Computed values

crystal, case, functional, remark, "standard deviation over sites of the formation energy at the VBM, charge +2 [eV]"
self-trapped holes (a peroxide at charge +2) in amorphous In-Zn oxide (In:Zn = 5:1), "Fermi level at the conduction band minimum, against the perfect film", r2SCAN, "a learned potential made the glass; not checked against measurements, and a related check on crystals missed", 0.47